Calculations on dysprosium-doped Hf$_{0.5}$Zr$_{0.5}$O$_{2}$ in the polar Pca2_1 phase, Dy on 18.8% of cation sites with compensating V_O on 4.69% of O sites (mechanically free, single Hf$_{13}$Zr$_{13}$Dy$_{6}$O$_{61}$ SQS, monodomain, long axis as 1, polarization as 3, sign of P taken from the fluorite reference) with DFT-PBEsol (remark: not checked against measurements; the polar phase is strongly distorted; a more distorted form of the stress-free polar phase is lower) yield an elastic constant C44 of 41 GPa, an elastic constant C55 of 63 GPa and an elastic constant C66 of 73 GPa.
Calculations on polar orthorhombic (Pca21) HfO$_{2}$ with Si on 6.25% of the cation sites (ε$_{biax}$ = 0%, (001) film, one Hf$_{30}$Si$_{2}$O$_{64}$ SQS, monodomain, axes: 1 long, 3 along P (P = 0 in fluorite)) with DFT (LDA) (remark: not checked against measurements) yield an elastic constant C44 of 88 GPa, an elastic constant C55 of 65 GPa and an elastic constant C66 of 111 GPa.
With DFT-r2SCAN, we obtain for yttrium-doped ZrO$_{2}$ in the polar Pca2_1 phase, Y on 6.25% of cation sites with compensating V_O on 1.56% of O sites (ε$_{biax}$ = 0%, (111) film, one Zr$_{30}$Y$_{2}$O$_{63}$ SQS, monodomain, axes: 1 long, 3 along P (P = 0 in fluorite)) (remark: not checked against measurements) an elastic constant C44 of 80 GPa, an elastic constant C55 of 71 GPa and an elastic constant C66 of 106 GPa.
Calculations on Pca2₁ HfO$_{2}$ with La on 12.5% and Ta on 12.5% of the cation sites (mechanically free, single Hf$_{24}$La$_{4}$Ta$_{4}$O$_{64}$ SQS, monodomain, long axis as 1, polarization as 3, sign of P taken from the fluorite reference) with r2SCAN+rVV10 (remark: not checked against measurements; the polar phase is strongly distorted) yield an elastic constant C44 of 75 GPa, an elastic constant C55 of 34 GPa and an elastic constant C66 of 80 GPa.
Calculations on polar o-phase (Pca21) ZrO$_{2}$ containing uncompensated O vacancies at a site concentration of 1.56% (epitaxial (111) film, +2% in-plane biaxial strain, Zr$_{32}$O$_{63}$ supercell, single domain, 1 = long axis, 3 = direction of P with fluorite as reference) with DFT-PBEsol (remark: not checked against measurements) yield an elastic constant C44 of 75 GPa, an elastic constant C55 of 66 GPa and an elastic constant C66 of 103 GPa.
Calculations on Zr-doped polar orthorhombic (Pca2_1) HfO$_{2}$ with Zr on 50% of cation sites, the dopants filling adjacent cation planes normal to the polar phase's c axis in turn (fully relaxed (zero stress), Hf$_{16}$Zr$_{16}$O$_{64}$ supercell, single ferroelectric domain, Voigt axes 1 ∥ long lattice vector and 3 ∥ P counted from fluorite) with r2SCAN+rVV10 (remark: not checked against measurements) yield an elastic constant C44 of 93 GPa, an elastic constant C55 of 95 GPa and an elastic constant C66 of 135 GPa.
Calculations on polar orthorhombic (Pca21) ZrO2 with Sr on 3.12% of the cation sites and Mo on 3.12% of the cation sites (stress-free, one quasi-random Zr30SrMoO64 cell, single domain, axis 1 the long one and 3 along the polarization as counted from fluorite) with DFT-HSE06 (remark: not checked against measurements) yield an elastic constant C44 of 80 GPa, an elastic constant C55 of 57 GPa and an elastic constant C66 of 99 GPa.
With DFT-PBEsol, we obtain for polar orthorhombic (Pca21) HfO2 with Al on 6.25% of the cation sites and compensating vacancies on 1.56% of the O sites ((001) film at -2% biaxial strain, one quasi-random Hf30Al2O63 cell, single domain, axis 1 the long one and 3 along the polarization as counted from fluorite) (remark: not checked against measurements) an elastic constant C44 of 74 GPa, an elastic constant C55 of 78 GPa and an elastic constant C66 of 122 GPa.